1. magnesium zinc mercury selenide MgZnHg4Se6 in No. 8: N12 formation energy from the elements -0.4 eV per atom
2. Ba-Ca-Zn compound BaCaZn in No. 107: LDA formation energy from the elements -0.1 eV per atom
3. manganese fluorotitanate (MnTiF6) in No. 225: r2SCAN formation energy from the elements -3.4 eV per atom
4. magnesium cadmium telluride MgCd2Te3 in No. 9: PET-OMat-S (machine-learned potential) formation energy from the elements -0.6 eV per atom
5. Sr5CaZn6 in Cmmm: HSE06 (remark: doubtful: it includes the strain energy of another functional's geometry) formation energy from the elements -0.1 eV per atom
6. mercury zinc selenide Hg3ZnSe4 in No. 121: r2SCAN+SOC (remark: doubtful: it includes the strain energy of another functional's geometry) formation energy from the elements -0.4 eV per atom
7. V-Pt-Zn compound VPt12Zn3 in No. 123: PBEsol formation energy from the elements -0.4 eV per atom
8. hexagonal YH3O3 in P63/m: PBEsol formation energy from the elements -2.0 eV per atom; vs measured: formation enthalpy = -1413 kJ/mol (298 K)
9. Ti-Ru compound Ti5Ru in No. 194: r2SCAN+SOC (remark: doubtful: it includes the strain energy of another functional's geometry) formation energy from the elements -0.2 eV per atom
10. lead aluminum bismuth oxide Pb2AlBiO6 in No. 225: PBEsol formation energy from the elements -1.5 eV per atom
11. Mn-Co-Pt compound MnCo2Pt5 in No. 42: PBEsol formation energy from the elements -0.1 eV per atom
12. Be4Si4SbNAs6 in No. 1: PBEsol formation energy from the elements -0.1 eV per atom
13. Y-Co-Ag compound Y2CoAg in No. 123: MACE-MPA-0 (machine-learned potential) formation energy from the elements -0.2 eV per atom
14. Sr-Ca-Zn compound SrCa5Zn4 in No. 123: HSE06 (remark: doubtful: it includes the strain energy of another functional's geometry) formation energy from the elements -0.1 eV per atom
15. Pd-Au-In compound PdAu4In in No. 12: PET-MAD-S 1.6 (machine-learned potential) formation energy from the elements -0.2 eV per atom
16. Sb2SSe2 in R3m: r2SCAN+D3(BJ) formation energy from the elements -0.3 eV per atom
17. Ba-Sr-Zn compound BaSr4Zn in No. 123: PBEsol formation energy from the elements 0.0 eV per atom
18. thallous thiocarbonate (Tl2CS3) in No. 15: LDA (remark: doubtful: it includes the strain energy of another functional's geometry) formation energy from the elements -0.1 eV per atom; vs measured: Tl2CS3 (phase not stated): formation enthalpy = -87.9 kJ/mol (298 K)
19. Mg-Cd-Sc-In compound Mg2CdSc6In3 in No. 12: PBEsol formation energy from the elements -0.4 eV per atom
20. Nb-Ir compound NbIr3 in No. 194: rev-vdW-DF2 (remark: doubtful: it includes the strain energy of another functional's geometry) formation energy from the elements -0.6 eV per atom
21. La-Pt-Au compound La8PtAu2 in No. 12: PET-MAD-S 1.6 (machine-learned potential) formation energy from the elements -0.5 eV per atom
22. MoPt5 in Cmmm: PBEsol formation energy from the elements -0.2 eV per atom
23. Mo4W2Si3 in C2: r2SCAN formation energy from the elements 0.4 eV per atom
24. H3InNF3 in Aem2: SevenNet-l3i5 (machine-learned potential) formation energy from the elements -1.5 eV per atom
25. Pd8As2P in C2/m: HSE06 (remark: doubtful: it includes the strain energy of another functional's geometry) formation energy from the elements -0.6 eV per atom
26. Sc2SbTe in No. 123: r2SCAN formation energy from the elements -1.2 eV per atom
27. Ni6Cu5Al in Immm: SevenNet-0 (machine-learned potential) formation energy from the elements -0.1 eV per atom
28. Y-Cu-In compound Y3Cu2In3 in No. 189: OFR2 (remark: doubtful: it includes the strain energy of another functional's geometry) formation energy from the elements -0.5 eV per atom
29. BaSrMgZnN in No. 47: PET-OMat-S (machine-learned potential) formation energy from the elements -0.3 eV per atom
30. GST-124 (GeSb2Te4) in No. 166: PET-OMat-S (machine-learned potential) formation energy from the elements 0.0 eV per atom; vs measured: formation enthalpy = -79.14 kJ/mol (layered tetradymite-like, 298 K, silver-saturated, extrapolated from 455-505 K, EMF of galvanic cells)
31. Sr-Ca-Pt-Li compound SrCaPtLi in No. 8: SCAN (remark: doubtful: it includes the strain energy of another functional's geometry) formation energy from the elements -0.6 eV per atom
32. Mg-Al-Sc-Cd compound MgAlScCd in No. 139: r2SCAN formation energy from the elements -0.2 eV per atom